Formula  Case  Functional  Remark  Net spin on the atom (in its Voronoi cell) [electrons]
monoclinic hafnium oxide  indium–sulfur defect pair (In_Hf–S_O), charge 0, spin 1/2, on the O site with 3 Hf at a mean 2.08 Å, about C1 symmetry, nucleus: Hf with 7 O at 2.07 to 2.24 Å and 1 S at 2.82 Å, 2.82 Å from the atom with the most spin  r2SCAN on HSE06 geometries  this charge is never the stable one  -0.008